Calculated properties

[DFT (r2SCAN)] amorphous In-Ga-Zn oxide (In:Ga:Zn = 2:1:2), In atom (bonded to 5 O and 1 H; to 6 O without the defect; 1.96 Å from the defect) at an O vacancy holding two H (charge 0; as two H on metals; the missing O was bonded to 3 In and 1 Zn; nearest metals In at 2.0 Å, Zn at 2.1 Å, In at 2.2 Å, In at 2.3 Å and Zn at 3.6 Å) (remark: not checked against measurements; a learned potential made the glass; with the core hole its sign may differ): In 1s binding energy shift in the initial-state approximation, relative to the In mean in the pristine film = 0.38 eV, In 1s binding energy shift without final-state effects, relative to the same atom in the absence of the defect = 0.10 eV
[HSE06 ΔSCF on r2SCAN+rVV10 geometries] bare m-HfO2(-111) surface, F atom (bonded to B, and to Hf of the surface; one of 2 alike) of intact adsorbed BF3, coverage 0.76 × 10¹⁴ cm⁻² (remark: its lab check passed, but had no case like this): F 1s core ionization energy (relative to the vacuum level of the surface with no adsorbate, calibrated using one experimental peak) = 691.35 eV
[collision-limit rate theory on PBE0-D3(BJ)//ωB97X-D3(BJ)] gas-phase ligand exchange Ni(CH2CHCH2)Cp + In(CH3)3 → Ni(CH3)Cp + In(CH2CHCH2)(CH3)2 (remark: not checked against measurements; no saddle was found, and the real rate may be far lower; one step's saddle wasn't found in DFT; needs a change of spin, so may be far slower; another path, which needs no crossing of spins, may set the rate): triplet-channel upper bound on log₁₀[k_∞(100 °C)/(cm³ molecule⁻¹ s⁻¹)] = -21.6, triplet-channel upper bound on log₁₀[k_∞(200 °C)/(cm³ molecule⁻¹ s⁻¹)] = -18.6, triplet-channel upper bound on log₁₀[k_∞(300 °C)/(cm³ molecule⁻¹ s⁻¹)] = -16.6, triplet-channel upper bound on log₁₀[k_∞(400 °C)/(cm³ molecule⁻¹ s⁻¹)] = -15.3
[hybrid DFT (HSE06)] O interstitial near the SiO2/Si3N4 interface, z = 1.5 Å into a-Si3N4 (z = 0 at interface 2), nearest bonded atoms 3 Si at q = +2 and 2 Si at q = -2 (remark: one site in one model; the defect moves or rebonds away from this site; its depth differs with its charge; this method missed its lab check): effective correlation energy U for defect charge q = -1 = -0.70 eV
[rev-vdW-DF2//r2SCAN+rVV10] a-Si3N4 with 4.3 NH2/nm² and 4.3 NH/nm², etch step (*N)SiF3 + HF(g) → *NH + SiF4(g) (HF breaking the last Si-N back bond, with a neighbouring group of the surface as the proton's relay; once the site has reacted with 2 HF), reacting Si initially has nearest neighbors F at 1.57, 1.58 and 1.59 Å and N at 1.68 Å and loses its bond to the one at 1.68 Å, 1.16 nm² cell (remark: r2SCAN+rVV10 missed its lab check on barriers; a higher saddle may lie on the way; its edge-sharing tetrahedra may be unusually reactive; one patch of a glass that a learned potential made; one site of one small amorphous model; the reference surface relaxed to a lower form; the surface is metastable, as it has a lower form): E_a (from the adsorbed state) = 0.53 eV, transition state energy E_TS referenced to the free reactants = -0.28 eV, activation energy E_a of the reverse reaction from an intermediate = 0.92 eV, max(E_later − E_earlier) over all pairs of states on the reaction pathway, desorption included = 0.53 eV
[rev-vdW-DF2//r2SCAN+rVV10] Si(110) surface with each topmost Si atom bonded to one H atom, etch step (*Si)(*SiH)SiF2 + H2O2(g) → (*SiH)SiF2(OH) + *Si(OH) (H2O2 breaking the Si-Si back bond; once the site has reacted with 1 HF), 1.25 nm² surface cell (remark: not checked against measurements): adsorption energy of the pre-reaction complex (negative if exothermic) = -0.31 eV, reaction energy from separated reactants to product = -5.53 eV
[r2SCAN with semicore states] a-In-Zn-O (cation ratio In:Zn = 2:1), O atom (bonded to 3 In and 2 Zn at 1.98 to 2.53 Å), pristine structure from quench run 6 (remark: such values missed their lab check; a learned potential made the glass): ¹⁷O QCC (C_Q) = -2.07 MHz
[hybrid DFT (HSE06)] baddeleyite (zirconia), hafnium–magnesium complex (Hf_{Zr}–Mg_{Zr}), charge -1, spin 1/2, about C1 symmetry, nucleus: O with 3 Zr at 2.03 to 2.18 Å, 2.87 Å from the atom with the most spin (remark: this charge is never the stable one): oxygen-17 hyperfine interaction tensor eigenvalue closest to zero = 0.12 MHz, ¹⁷O HFC principal value A_ii (second largest in magnitude) = 0.47 MHz, largest-magnitude principal value of the ¹⁷O hyperfine tensor = -15.4 MHz, core contribution to the ¹⁷O Fermi contact term = 4.30 MHz
[RPBE] Ge3≡Ge• center near the Ge(001)/nitrided GeO2 interface, 0.9 Å into the Ge from interface 1, total charge 0, reaction: Ge• + H2 → Ge-H + H (remark: one path at one site in one model; an end point may not be fully relaxed; not checked against measurements): reaction energy at infinite separation of reactants and products = 1.86 eV
[binary-encounter-Bethe (BEB) theory on G0W0 levels//ωB97X-D3(BJ)] gaseous La(NH2), name: amidolanthanum (remark: not checked against measurements): total cross section for ionization by electron impact at 50 eV = 11.7 Å², total cross section for ionization by electron impact at 70 eV = 11.2 Å², total cross section for ionization by electron impact at 100 eV = 10.1 Å², total cross section for ionization by electron impact at 200 eV = 7.36 Å², total cross section for ionization by electron impact at 500 eV = 4.09 Å², total cross section for ionization by electron impact at 1000 eV = 2.43 Å²
[RPBE on r2SCAN geometries] HfC (space group Fm-3m), Cd migration by the interstitial mechanism (remark: not checked against measurements): E_m (3D) = 2.85 eV, highest saddle-point energy along the Cd diffusion path relative to bulk Cd = 11.95 eV, E_int − E_min, with E_int for the true interstitial and E_min for the lowest-energy form, on a host site = 1.61 eV, migration barrier for purely interstitial diffusion, without occupying a host lattice site = 1.24 eV
[LAK with a full core hole on r2SCAN geometries] a-In-Zn-O (cation ratio In:Zn = 1:3), O atom (of a hydroxyl; neighbours Zn at 2.06 Å (which has 4 O), Zn at 2.07 Å (4 O), Zn at 2.12 Å (4 O); H at 0.972 Å; 0.97 Å from the defect) at interstitial H (charge +1; as a hydroxyl; nearest metals Zn at 2.3 Å, Zn at 2.4 Å, Zn at 2.5 Å, Zn at 2.8 Å and In at 3.3 Å), broadening of 1 eV, energy axis shifted so the ZnO peak matches experiment (remark: such values missed their lab check; a learned potential made the glass; includes a lasting rearrangement of the glass): photon energy at which the O K-edge absorption cross section first reaches 0.25 Mb = 533.35 eV, normalized first moment of the O K-edge XAS spectrum over 528–548 eV = 539.19 eV, 1st peak energy in O K-XANES (of 3 peaks) = 535.5 eV, absorption peak position E_peak at the O K edge (peak 2 of 3) = 538.9 eV, energy position of peak 3 of 3 in the O K-edge absorption spectrum = 545.0 eV